Calculated properties

The (100) facet of Zr3FeCu [C2/m, No. 12] (11.8 Å thick film) was studied in HSE03, where its theoretical energy band gap equals 0.00 eV.
The (001) facet of LiScSi2O6 [C2/c, No. 15] (7.5 Å thick film) was studied in HSE06 hybrid DFT, where its theoretical energy band gap equals 4.18 eV.
Within r2SCAN meta-GGA, the (10-10) surface of FeCo4Pt [P6/mmm] (3.5 Å film) is found to have a theoretical energy band gap of 0.00 eV.
The (010) facet of SnGe2Te6 [C2/c, No. 15] (12.3 Å thick film) was studied in r2SCAN meta-GGA, where its theoretical energy band gap equals 0.00 eV.
Within HSE06 hybrid DFT, the (100) facet of Sr2NbO4 [I4/mmm, No. 139] (6.0 Å thick film) is found to have a theoretical energy band gap of 0.00 eV.
Within DFT (PBEsol), MnAuAg [I4mm] is found to have a theoretical energy band gap of 0.00 eV.
The (10-10) facet of MoCr2 [P6_3/mmc, No. 194] (8.2 Å thick film) was studied in TM, where its theoretical energy band gap equals 0.00 eV.
Within mBEEF, the (11-20) facet of Th2N2Se [P-3m1, No. 164] (6.0 Å thick film) is found to have a theoretical energy band gap of 1.76 eV.
The (101) surface of KGaPo2 [I4/mcm] (5.5 Å film) was studied in HSE06 hybrid DFT, where its theoretical energy band gap equals 2.09 eV.
chalcopyrite MgSnSb2 was studied in HSE06 hybrid DFT, where its theoretical energy band gap equals 0.98 eV.
Within HLE16, the (010) facet of CuBSe2 [Pna2_1, No. 33] (7.3 Å thick film) is found to have a theoretical energy band gap of 2.26 eV.
A (001) surface slab of HfTaSi (film thickness ~7 Å, plane indexed on the ordered lattice) was studied in DFT (PBEsol), where its theoretical energy band gap equals 0.00 eV.
Cs2HfCl4Br2 [C2/m, No. 12] was studied in HISS+SOC, where its theoretical energy band gap equals 5.52 eV.
Ti3GaC [P4/mbm, No. 127] was studied in DFT-LDA, where its theoretical energy band gap equals 0.00 eV.
TaNO [I4_1md, No. 109] was studied in r2SCAN meta-GGA, where its theoretical energy band gap equals 1.95 eV. Measurements on TaNO (P21/c) find a band gap of 2.5 eV.
Within HISS, the (100) facet of Cu3SbTe4 [I-42m, No. 121] (9.0 Å thick film) is found to have a theoretical energy band gap of 0.00 eV.
Within HSE06 hybrid DFT, the (010) facet of Ag5Te2Se [C2/c, No. 15] (13.4 Å thick film) is found to have a theoretical energy band gap of 0.00 eV.
The (100) facet of Ca2ZrO4 [Pbam, No. 55] (5.7 Å thick film) was studied in HSE06 hybrid DFT, where its theoretical energy band gap equals 3.11 eV.
Within HSE12s+SOC, TaMoSe4 [Cm, No. 8] is found to have a theoretical energy band gap of 0.00 eV.
Within HSE06 hybrid DFT, the (100) surface of K4AgCl5 [I4] (14.3 Å film) is found to have a theoretical energy band gap of 4.50 eV.
Within HSE06 hybrid DFT, CrRuIrGa [F-43m] (remark: not the ground state) is found to have a theoretical energy band gap of 0.00 eV.
Within WC, the (11-20) surface of MgCd2HgTe4 [R3m] (9.2 Å film) is found to have a theoretical energy band gap of 1.52 eV.
Within HSE06 hybrid DFT, Rh2CoAl3 [P4/mmm] is found to have a theoretical energy band gap of 0.00 eV.
The (11-20) facet of Zr2GaC [R3m, No. 160] (8.2 Å thick film) was studied in HSE06 hybrid DFT, where its theoretical energy band gap equals 0.00 eV.